Simulation summary

Formula; Symmetry; Case; Functional; Workfunction [eV]; measured
Pd; Fm-3m; (001) surface, 9.8 Å film; PBEsol; 5.2; Pd (fcc (A1), Fm-3m): work function 4.99 eV